Computed values

Compound & Space group & System & Method & Result & experiment \\
\hline
Hf2ZrTe5Se & Cm & - & r2SCAN+D3(BJ)-ATM & ΔE_f -1.1 eV atom⁻¹ & - \\
diamond (C) & - & +2.4% axial strain in the [111] direction & LDA & lowest zone-center optical phonon frequency (negative if imaginary) 1247 cm-1; mean electronic dielectric constant ε_∞ 5.811; polarization-averaged long-wavelength refractive index 2.411; birefringence (n_e − n_o) 0.063 & unstrained C (diamond, Fd-3m): electronic permittivity 5.5 (300 K), refractive index 2.4 (optical); unstrained C (graphite, P63/mmc): size of the birefringence 0.5 (single crystal) \\